* alpha-Al₂O₃, Hᵢ–F_O, energetically preferred configuration in each charge state: HSE06 (remark: not checked against measurements) lowest principal value of the force dipole tensor at defect charge q = 0 (positive when it dilates the crystal) 4.3 eV, middle principal value of the elastic dipole tensor Pij at q = 0 (positive = expands the crystal) 7.5 eV, elastic dipole tensor, max. principal value (q = 0, > 0 for expansion) 14.7 eV
* elementary step MoO₂I₂* → MoO₂I* + I* on O-covered Mo(110) with 10.7 preadsorbed O atoms per nm², slab area 1.12 × 10⁻¹⁴ cm² per cell: rev-vdW-DF2 (remark: this method missed its lab check on clean surfaces' barriers; the layer rearranges into a higher form than its reference, and a lower one may exist; the layer has a lower arrangement that the search missed; the barrier may be far too high, as the path may not begin at the reactant's lowest pose; no saddle was found on the path) proposed-path E_max relative to infinitely separated product adsorbates 1.06 eV
* bare Si(100), with buckled dimers (p(2×2)), C atom (in CH3AlCl; bonded to 3 H and Al) of reacted AlMe2Cl (split into CH3AlCl (on Si) and CH3 (on Si)), coverage 0.85 per nm²: r2SCAN+rVV10 (remark: other products may be lower) interatomic distance between bonded C and H atoms 1.09 angstrom, interatomic distance between bonded C and Al atoms 1.95 angstrom, vertical position with respect to the top non-H surface atom prior to adsorption 2.0 angstrom
* In-Ga-Zn oxide (amorphous, 2:1:2 metal atomic ratio), Zn atom (bonded to 4 O; 3.49 Å from the defect) at an O vacancy (charge +2; the missing O was bonded to 1 Ga and 3 Zn; nearest metals Ga at 2.1 Å, Zn at 2.2 Å, Zn at 2.3 Å, Zn at 2.7 Å and Zn at 3.2 Å): HSE06 on r2SCAN geometries (remark: such values missed their lab check; a learned potential made the glass; includes a lasting rearrangement of the glass) ⁶⁷Zn NMR quadrupolar coupling parameter C_Q -18.2 MHz